DFT results

monoclinic hafnia [P21/c, No. 14], Hf-site Rh, spin magnetic moments of 2 and 1 μB in charge states +1 and 0, respectively
functional: DD-r2SCAN
remark: the spin is unsure; such values missed their lab check
PL FWHM (0 K, electron capture, initial charge +1): 0.47 eV

Si (silicon), Tc interstitial, spin magnetic moments of 1 and 2 μB in charge states 0 and -1, respectively
functional: hybrid DFT (HSE06)
remark: such values missed their lab check
PL FWHM (0 K, electron capture, initial charge 0): 0.05 eV
PL FWHM (0 K, hole capture, initial charge -1): 0.05 eV

β-Si3N4 [P63/m], Ir on Si's site, net spin 1 μB at charge 0 and 2 μB at charge -1
functional: DD-r2SCAN
remark: the spin is unsure; such values missed their lab check
PL FWHM (0 K, electron capture, initial charge 0): 0.52 eV
PL FWHM (0 K, hole capture, initial charge -1): 0.51 eV